Computed values

1. amorphous SiO$_2$ with 4.1 F/nm², etch step (*O)SiF3 + Cl(g) → *O• + SiClF3(g) (Cl• breaking the last Si-O back bond, from the Si side; once the site has reacted with 2 HF), one Si at the site coordinated before the step to F at 1.56, 1.57 and 1.57 Å and O at 1.60 Å, 1.45 nm² simulation cell: rev-vdW-DF2//r²SCAN+rVV10 (remark: r2SCAN+rVV10 missed its lab check on barriers; one patch of a glass that a learned potential made; one site of one small amorphous model; semilocal DFT tends to lower or remove radicals' barriers; the surface is metastable, as it has a lower form; without the halogen atom's spin-orbit coupling) transition-state energy (relative to the separated reactants) 1.04 eV